Computed values

InHf3 in Pm-3m by DFT (r2SCAN) (remark: metallic, and in good metals electrons carry most of the heat) -> electronic thermal conductivity κe at 300 K estimated using the Wiedemann-Franz law 21 W m⁻¹ K⁻¹, B/G ratio 1.64, longitudinal wave speed cL 3.98 km s⁻¹, vt 2.31 km s⁻¹, average speed of sound 2.56 km s⁻¹, θ_Debye 275 K, amorphous limit of the lattice thermal conductivity 0.62 W m⁻¹ K⁻¹
Ag2CuPt5 in I4/mmm by DFT (r2SCAN) (remark: metallic, and in good metals electrons carry most of the heat) -> electronic thermal conductivity κe at 300 K estimated using the Wiedemann-Franz law 93 W m⁻¹ K⁻¹, B/G ratio 3.50, longitudinal wave speed cL 4.01 km s⁻¹, vt 1.83 km s⁻¹, average speed of sound 2.06 km s⁻¹, θ_Debye 247 K, amorphous limit of the lattice thermal conductivity 0.69 W m⁻¹ K⁻¹
GaAgLaCa in F-43m by DFT (r2SCAN) (remark: metallic, and in good metals electrons carry most of the heat) -> electronic thermal conductivity κe at 300 K estimated using the Wiedemann-Franz law 18 W m⁻¹ K⁻¹, B/G ratio 2.33, longitudinal wave speed cL 3.75 km s⁻¹, vt 1.96 km s⁻¹, average speed of sound 2.19 km s⁻¹, θ_Debye 220 K, amorphous limit of the lattice thermal conductivity 0.48 W m⁻¹ K⁻¹
Ni2Si in Pmmn by DFT (r2SCAN) (remark: metallic, and in good metals electrons carry most of the heat) -> electronic thermal conductivity κe at 300 K estimated using the Wiedemann-Franz law 63 W m⁻¹ K⁻¹, B/G ratio 2.60, longitudinal wave speed cL 6.57 km s⁻¹, vt 3.31 km s⁻¹, average speed of sound 3.71 km s⁻¹, θ_Debye 501 K, amorphous limit of the lattice thermal conductivity 1.5 W m⁻¹ K⁻¹